Computed values

- enargite-type copper thiophosphate, -1.6% equibiaxial strain in (001): optB88-vdW calculated direct gap Eg,dir 1.151 eV
- ordered Ta₀.₂₅Nb₀.₇₅ (space group P4/nmm): r²SCAN phonon-induced electrical resistivity parallel to the basal plane at 300 K 21.58 μΩ cm, phonon-induced electrical resistivity in the c direction at 300 K 23.71 μΩ cm, electron-phonon coupling parameter 1.385, electronic mean free path at T = 300 K 2.269 nm